Calculated properties

We ran PET-MAD-S 1.6 (machine-learned potential) on the (110) surface of Si2CGe (Pmc21) (15.1 Å film) and found that its surface energy σ is 0.88 J/m². When the lithium indium telluride(11-20) surface (No. 156) (6.8 Å thick) is calculated with PBE+D3(BJ) (remark: doubtful: it includes the strain energy of another functional's geometry), the surface energy σ is 0.39 J/m². When the Li$_2$AgP(0001) surface (No. 194) (19.0 Å thick) is calculated with PET-OMat-S (machine-learned potential), the surface energy σ is 0.44 J/m². When the HfWTe$_8$(100) surface (No. 89) (6.5 Å thick) is calculated with DFT (PBEsol), the surface energy σ is 0.22 J/m². We ran r2SCAN+rVV10 on the (100) surface of ThFe2CSi (Cmcm) (7.7 Å film) (remark: doubtful: it includes the strain energy of another functional's geometry) and found that its surface energy σ is 2.44 J/m². We ran DFT (PBEsol) on the TiNiGe(010) surface (No. 62) (7.4 Å thick) and found that its surface energy σ is 2.46 J/m². We ran DFT (PBE) on the Mn$_2$NiAg(110) surface (No. 123) (6.1 Å thick) and found that its surface energy σ is 1.33 J/m². When the β-GaAlO$_3$(100) surface (No. 12) (11.9 Å thick) is calculated with PET-OMat-S (machine-learned potential), the surface energy σ is 0.41 J/m². When the HfZr(11-20) surface (No. 187) (12.9 Å thick) is calculated with DFT (PBE), the surface energy σ is 1.74 J/m². When the (110) surface of MoN (I4/mmm) (4.0 Å film) is calculated with DFT (PBE), the surface energy σ is 1.39 J/m². We ran PET-MAD-S 1.6 (machine-learned potential) on the Zr$_3$CN$_2$(10-10) surface (No. 164) (5.6 Å thick) and found that its surface energy σ is 2.85 J/m². We ran DFT (r2SCAN) on the RhCo(100) surface (No. 59) (9.1 Å thick) (remark: doubtful: it includes the strain energy of another functional's geometry) and found that its surface energy σ is 2.30 J/m². We ran SevenNet-0 (machine-learned potential) on the sodium lutetium sulfide(11-20) surface (No. 166) (5.7 Å thick) and found that its surface energy σ is 0.93 J/m². We ran PET-OMat-S+D3(BJ) (machine-learned potential) on the chalcopyrite magnesium silicon nitride(110) surface (9.8 Å thick) and found that its surface energy σ is 2.54 J/m². We ran PET-MAD-S 1.6 (machine-learned potential) on the CoNbO$_4$(110) surface (No. 12) (3.6 Å thick) and found that its surface energy σ is 0.81 J/m². We ran DFT (r2SCAN) on the Cr$_2$In(110) surface (No. 139) (10.6 Å thick) and found that its surface energy σ is 1.51 J/m².